DFT results

crystal & space group & system & method & remark & result & experiment \\
\hline
TiGeSi & C2/c, #15 & (001) slab, 8.7-Å-thick slab & DFT (PBE) & - & surface energy γ 1.66 J/m2 & - \\
Al$_{8}$TaNb$_{2}$Ti & Cm, #8 & - & PET-OMAD-S (machine-learned potential) & - & mean atomic volume 15.8 Å³ per atom & - \\
HgLi$_{2}$I$_{4}$ & P$\bar{4}$2m, #111 & - & HSE06@PBE & - & computed gap between the highest occupied and lowest unoccupied levels 2.550 eV & - \\
AlTaO4 & C2/m & (001) surface, 6.1 Å film & MACE-MPA-0 (machine-learned potential) & - & surface energy γ 0.74 J/m2 & - \\
Pd5PtGe3 & Amm2 & (010) surface, 5.8 Å film & DFT (PBEsol) & - & mean nearest-neighbour distance 2.471 Å; film thickness t from the outermost nuclear positions 4.196 Å; closest atom–atom distance 2.452 Å & - \\
VCoNiSi6 & I4mm & - & DFT (PBE) & - & average DOS within approximately ±0.2 eV of the Fermi level 0.319 states/eV per atom & - \\
cubic antiperovskite Na$_{3}$OBr & - & - & PW91 & - & mean atomic volume 19.7 Å³ per atom & - \\
ZrPtSi & F-43m & (110) surface, 10.7 Å film & GLLB-SC & - & computed band gap 0.28 eV & - \\
RuMoSr$_{2}$O$_{6}$ & I4/m, #87 & (100) slab, 8.4-Å-thick slab & DFT (PBE) & - & surface energy γ 1.16 J/m2 & - \\
ScTiN2 & Pmmn & (010) surface, 8.8 Å film & DFT (PBE) & - & surface energy γ 1.11 J/m2 & - \\
GaInS$_{3}$ & Cc, #9 & (010) slab, 13.3-Å-thick slab & PET-OMAD-S (machine-learned potential) & - & surface energy γ 0.46 J/m2 & - \\
ordered W$_{0.5}$Mo$_{0.5}$Al$_{5}$ & P312, #149 & Fe$_\text{Al}$ defect (site 5 of 5), 1/40 substitution & DFT (PBE) & - & a 4.899 Å; c-axis lattice parameter 8.883 Å; mean distance between the dopant and its 12 nearest neighbours 2.741 Å; relative change in volume per atom -0.543 % & - \\
Sn$_{2}$S$_{2}$SeTe & P3m1, #156 & neutral V$_\text{Sn}$ defect (next to 3 Se and 3 Te), biaxial ε$_{∥}$ = -0.75%, (0001) plane in the ordered lattice's basis, cell size 24 atoms & PBE+D3(BJ) & - & average DOS within approximately ±0.4 eV of the Fermi level 0.253 states/eV per atom & - \\
NaBiSe2 & R3m & (11-20) surface, 4.9 Å film & DFT (PBEsol) & - & surface energy γ 0.22 J/m2 & - \\
InYN$_{2}$ & P4/mmm, #123 & (110) slab, 9.5-Å-thick slab & PET-OMAD-S (machine-learned potential) & - & surface energy γ 0.94 J/m2 & - \\
In2GaN3 & P3m1 & neutral N vacancy (site 1 of 6), 36-atom cell & DFT-LDA & - & average outward breathing displacement of the defect's nearest neighbours -0.101 Å; largest displacement magnitude among host-lattice atoms 0.141 Å & - \\
AlGaInP$_{3}$ & P3m1, #156 & (11$\bar{2}$0) slab, 4.0-Å-thick slab & RPBE+D3 & doubtful: it includes the strain energy of another functional's geometry & surface energy γ 0.70 J/m2 & - \\
ordered GeTe$_{0.5}$Se$_{0.5}$ & R3m, #160 & (11$\bar{2}$0) slab, 4.0-Å-thick slab & DFT (PBEsol) & - & IP 4.61 eV & - \\
3R-MoSe$_{2}$ & - & atomically thin sheet, 3-layer stack & HSE06@PBE & doubtful & electron affinity χ 3.75 eV & - \\
MoNbTe$_{4}$ & P$\bar{6}$m2, #187 & neutral H$_\text{i}$ defect, 24 atoms/cell & rVV10 & - & average DOS within approximately ±0.4 eV of the Fermi level 0.341 states/eV per atom & - \\
baddeleyite (ZrO$_{2}$) & - & (010) slab, 5.2-Å-thick slab & DFT (PBEsol) & - & mean nearest-neighbour distance 1.977 Å; film thickness t from the outermost nuclear positions 4.150 Å; closest atom–atom distance 1.928 Å & - \\
MoHfN$_{2}$ & P$\bar{6}$m2, #187 & neutral V$_\text{Mo}$ defect, 32 atoms/cell & SCAN & - & average DOS within approximately ±0.4 eV of the Fermi level 0.448 states/eV per atom & - \\
ZnTe & P6$_{4}$22, #181 & (10$\bar{1}$0) slab, 6.2-Å-thick slab & DFT (PBE) & - & electron affinity χ 3.65 eV & ZnTe (cubic, F-43m): electron affinity 3.53 eV (298 K) \\
ordered CdS$_{0.2}$Te$_{0.8}$ & Cm, #8 & - & HSE06@PBE & - & computed maximum gap around the Fermi energy 0.953 eV; computed gap between the highest occupied and lowest unoccupied levels 0.953 eV & - \\
WO$_{3}$ & Pm$\bar{3}$m, #221 & neutral V$_\text{W}$ defect, 32-atom host supercell, W-rich regime & DFT (PBE) & - & formation enthalpy 18.07 eV & - \\
Al$_{4}$CuTi & P4/nmm, #129 & Ta$_\text{Ti}$ defect, 1/4 substitution & DFT (PBE) & - & substitutional energy 0.50 eV & - \\
Hf2SnGeO8 & Immm & neutral O vacancy (next to 2 Hf and 1 Sn), 36-atom cell, from the pure elements & MACE-MPA-0 (machine-learned potential) & - & formation enthalpy 4.78 eV & - \\
Ge$_{5}$Si & Cm, #8 & neutral Ge$_\text{i}$ defect, (001) biaxial strain ε = +1%, 30-atom cell, Si-rich limit & DFT (PBEsol) & - & formation enthalpy 3.17 eV & - \\
Zn$_{2}$SiGeAs$_{4}$ & I$\bar{4}$, #82 & - & DFT (PBE) & - & longitudinal sound speed in the polycrystalline material 4.922 km/s; shear sound speed (polycrystalline) 2.871 km/s; Debye characteristic temperature from elastic data 334.1 K & - \\
Al$_{3}$GaSc$_{2}$N$_{6}$ & Cm, #8 & - & DFT (PBE) & - & direction-averaged hole mass m$_{h}$ (harmonic mean) 4.157 m0 & - \\
ordered Ge$_{0.5}$Si$_{0.5}$O$_{2}$ & Pmn2$_{1}$, #31 & (100) slab, 7.0-Å-thick slab & PBE+D3(BJ) & - & electron affinity χ 6.03 eV & - \\
CsCl-type RuSi & - & - & PW91 & doubtful: it includes the strain energy of another functional's geometry & formation energy per atom -0.59 eV atom⁻¹ & RuSi (phase not stated): formation enthalpy -84.5 kJ/mol (298 K) \\